Simulation summary

Compound & Symmetry & Theory & Result \\
\hline
AgCuZnSiTe4 & I-4 & r²SCAN+rVV10 & electron mass (in the ab plane) 0.16 m_e; electron mass (along c) 0.22 m_e \\
Ba$_2$CaBi$_2$ & P-3m1, no. 164 & r²SCAN+rVV10 & electron mass (in the ab plane) 0.19 m_e; electron mass (along c) 0.18 m_e \\
Tl2SnCl4F2 & C2/m & r²SCAN+rVV10 & electron mass (along b) 0.65 m_e; electron mass (normal to the ab plane) 0.72 m_e; electron mass (along a) 1.5 m_e \\
barium fluorapatite (Ba$_5$(PO$_4$)$_3$F) & - & r²SCAN & electron mass (in the ab plane) 0.56 m_e; electron mass (along c) 0.50 m_e \\